At the r2SCAN level, the neutral Mo vacancy (next to 8 Mo) in Mo3Nb (space group P4/mmm) (32-atom simulation cell, Nb-rich chemical potentials) shows a defect formation energy of 4.3 eV.
At the r2SCAN level, substitutional Cu on the Cd site (site 1 of 2) in Zn2Cd2Se3Te (space group R3m) (substituted fraction x = 1/8) shows a unit-cell parameter a of 4.204 angstrom, a unit-cell parameter c of 41.71 angstrom, a mean dopant–neighbour distance over the 4 closest atoms of 2.434 angstrom and a relative change in volume per atom of -2.292 %.
At the r2SCAN level, AgCoTi4 (space group P4/mmm) shows an average DOS within approximately ±0.4 eV of the Fermi level of 0.641 states/eV per atom, a DOS spin polarization near EF of 6.46 % and a maximum site-projected spin moment of 1.171 Bohr magnetons.
According to r2SCAN, the (10-10) face of AlTaZrC (space group P63mc) (film 8.2 angstroms in thickness) has an average distance from each atom to its closest neighbor of 2.322 angstrom, a vertical distance between the film's topmost and bottommost nuclei of 6.968 angstrom and a shortest interatomic distance of 2.121 angstrom.
According to HSE06, the (110) face of CuRh3Sc4 (space group P4/mmm) (film 4.5 angstroms in thickness) has a vacuum work function of 3.6 eV.
According to HSE06, Ti2Sc3N4 (space group C2/m) has a volume of 12 A^3/atom.
At the HSE06 level, a neutral Rh-on-Y antisite defect in Ga6RhY2 (space group P-3) (simulation box of 27 atoms) shows an average DOS within approximately ±0.4 eV of the Fermi level of 0.373 states/eV per atom.
At the HISS level, a (110)-cut slab of AlZnIr2 (~13 Å thick, outermost Ir replaced by Co) shows a calculated band-gap energy of 0.0 eV.
According to HSE06, substitutional Hf on the Ti site (8-fold site) in NiTi5Sb3 (space group P63/mcm) (substituted fraction x = 1/20) has an average DOS within approximately ±0.4 eV of the Fermi level of 0.457 states/eV per atom.
At the BLYP level, the (110) surface of Nb5S2 (space group I4/mmm) (7.1 Å film) shows a calculated band-gap energy of 0.0 eV.
At the HSE06 level, the (11-20) surface of NbMoRuC (space group P-6m2) (4.5 Å film) shows a vacuum work function of 3.8 eV.
At the optB88-vdW level, Ir5Al (space group Cmmm) shows an average DOS within approximately ±0.4 eV of the Fermi level of 0.868 states/eV per atom.
At the LDA level, a (100) film of YMnPdSi2 (about 8 Å thick, with Fe for the outermost Mn) (remark: doubtful: the run may have ended in a false, metastable or unconverged electronic or spin state) shows an average DOS within approximately ±0.2 eV of the Fermi level of 0.896 states/eV per atom, a DOS spin polarization near EF of -27.62 % and a maximum site-projected spin moment of 1.964 Bohr magnetons.
At the PBEsol level, a (110)-cut slab of IrMnTaTi (~9 Å thick, outermost Ir replaced by Pt) shows an average DOS within approximately ±0.2 eV of the Fermi level of 0.596 states/eV per atom.
According to r2SCAN, a neutral Te-on-As antisite defect (site 1 of 3) in Sc6As5Te (space group C2/m) (vs. pure elements, 36 atoms/cell) has a defect formation energy of 0.6 eV.
At the r2SCAN level, a neutral Au-on-Ni antisite defect in GaAuNi2 (space group P4/mmm) (simulation box of 32 atoms) shows an avg. 1NN radial relaxation around the defect (+ outward, − inward) of 0.073 angstrom and a maximum host-atom displacement Δr_max of 0.107 angstrom.
At the LDA level, the (001) face of In2PdSr2 (space group C2/m) (film 11.0 angstroms in thickness) shows a vacuum work function of 2.6 eV.
According to BEEF-vdW, the (11-20) surface of Ag2Cu7 (space group P-31m) (4.6 Å film) has a vacuum work function of 4.6 eV.
At the r2SCAN level, the (010) face of Sc3SiSe2 (space group C2/c) (film 5.7 angstroms in thickness) shows a vacuum work function of 3.9 eV.
According to HSE06, the (110) face of ZnPdBaSb2 (space group P4/nmm) (film 9.5 angstroms in thickness) has an average DOS within approximately ±0.2 eV of the Fermi level of 0.273 states/eV per atom.
At the PET-OMAD-S (machine-learned potential) level, the (101) face of WV (space group P4/nmm) (film 8.2 angstroms in thickness) shows a surface energy σ of 3.3 J m⁻².
According to HSE06, the (11-20) face of lanthanum orthoferrite (LaFeO3) (space group R-3c) (film 8.2 angstroms in thickness) has a valence band maximum below the vacuum level of 4.6 eV.
At the PBEsol level, substitutional C on the N site in Ga2NAs (space group R3m) (substituted fraction x = 1/7) (remark: doubtful) shows an average DOS within approximately ±0.4 eV of the Fermi level of 0.136 states/eV per atom.
According to r2SCAN, ordered MgSe0.5Te0.5 (space group I-42d) has a volume of 30 A^3/atom.